Calculated properties

| Formula | Space group | Theory | me* [m_e] |
|---|---|---|---|
| Mg2BiYO6 | R3 | r²SCAN | 0.60 |